Calculated properties

r2SCAN+rVV10 on rescaled r2SCAN geometries predicts that P trapped at a vacancy of Al in RhAl (Pm-3m) (remark: not checked against measurements; the small cell strains the interstitial, raising its energy) has a common logarithm of the vacancy content per matrix atom that puts half of the P in P–vacancy complexes at 100 °C of -72.6, a common logarithm of the vacancy content per matrix atom that puts half of the P in P–vacancy complexes at 400 °C of -40.3 and a common logarithm of the vacancy content per matrix atom that puts half of the P in P–vacancy complexes at 800 °C of -25.3.
RPBE on rescaled r2SCAN geometries predicts that the bound P–vacancy pair, with the vacancy on the Ni site, in Al3Ni2 (P-3m1, #164) (remark: not checked against measurements) has a common logarithm of the vacancy content per matrix atom that puts half of the P in P–vacancy complexes at 100 °C of -13.0, a common logarithm of the vacancy content per matrix atom that puts half of the P in P–vacancy complexes at 400 °C of -7.4 and a common logarithm of the vacancy content per matrix atom that puts half of the P in P–vacancy complexes at 800 °C of -4.7.